Crystal & Case & Theory & Remark & Result \\
\hline
sapphire (Al2O3) & molybdenum in an interstitial position (Mo_i), charge 0, atom: Al with 6 O at 1.83 to 2.17 Å and 1 Mo at 2.22 Å, 2.2 Å from the defect & PBEsol ΔSCF on r2SCAN geometries & such values missed their lab check, which had only other elements & ΔE_B(Al 2p) relative to the perfect crystal -0.95 eV \\
pseudomorphic In0.5Al0.5As on In0.5Ga0.5As(001) & Al atom (bonded to 4 As at 2.48 Å; 0.7 Å into the In0.5Al0.5As from the interface) in a stack & r2SCAN ΔSCF on HSE06 geometries & atoms' shifts narrowly missed their lab check; one small model of the interface; the alloy is an ordered stand-in; the frozen core made Al's shifts 12% off in test molecules & core-level shift (CLS) of Al 2p from its mean binding energy at interior sites of the In0.5Al0.5As -0.04 eV \\